| compound | functional | remark | energy of the defect at the boundary minus that of the same defect in bulk NiSi$_2$ [eV] |
|---|---|---|---|
| diffusion of the interstitial N along the Σ11 (113)[1-10] symmetric tilt grain boundary in fluorite NiSi2 | RPBE | not checked against measurements; some host atoms leave their sites in the lowest form | -1.65 |